Computed values

CaCoSi₂O₆ (C2/c) by r2SCAN+U => NN Si–O separation 1.59 Å, NN Co–O separation 2.07 Å, NN Ca–O separation 2.33 Å
MoSeS (P3̄m1) by r2SCAN+rVV10 => NN Mo–S separation 2.41 Å, NN Mo–Se separation 2.52 Å